Computed values

When the etch step *Al + *OH + HBr(g) → *Al-Br + H2O(g) (HBr turning OH into H2O) on a-Al$_{2}$O$_{3}$ surface, OH coverage 7.2 nm⁻² (1.11 nm² cell) is calculated with r2SCAN+rVV10 (remark: one patch of a glass that a learned potential made; the surface is metastable, as it has a lower form), the ΔZPE_ads (before reaction) is 0.05 eV.